At the r2SCAN+rVV10 level, BaBeSi (P6_3/mmc) shows a volume of 24.1 Å³/atom.

At the HSE06 level, K3VO4 (Pnma) shows a computed band gap of 5.70 eV.

According to r²SCAN, Si: the Si(001) surface with 1 Cl, 2 F and 1 H added, structure b639f7 has an energy from the start of -3.31 eV.

At the r²SCAN level, K2SrBr3Cl (P-4) shows a volume of 31.2 Å³/atom.

At the GGA-PBE level, CsRu2P2(001) surface (I4/mmm) shows a surface energy of 0.26 J/m2.

At the VASP (PBEsol) level, MoTe2:As (N_As = 10^18 cm⁻³, T_growth = 650 °C, anion share = 0.3) (remark: in holes, at the solubility limit) shows a log10 of the doping limit per cm³ of 18.16.

According to GGA-PBE, NbRh11 (P-62m) has a net magnetic moment of 0.00 μB/atom.

At the HSE06, with the vacuum from r2SCAN+rVV10 level, AlGe14VO32(110) surface (Cmmm) shows an ionisation energy by HSE06 of 9.28 eV and an electron affinity by HSE06 of 6.80 eV.

At the r²SCAN level, KBaAg5Al5 (Amm2) shows a density of 5.33 g/cm³, an energy above competing phases of 4 meV/atom, a cohesive energy of 3.13 eV/atom and a states at Fermi level of 0.34 per eV per atom.

According to GGA-PBE, CaAl2Ge2(10-11) surface (P-3m1) has a work function of 3.61 eV.

At the r²SCAN level, SrAuPb(110) surface (F-43m) shows a work function of 3.21 eV.

At the HSE (33% exact exchange) defect energies in mass action level, GaP, doped with 10^17.1 cm⁻³ Zn, grown at 700 °C with anion share 0.55 and 10^−2 bar of hydrogen, annealed at 500 °C shows a log10 of the holes per cm³ of 17.07, a log10 of the solubility per cm³ of 18.75 and a supersaturation of -0.621 eV.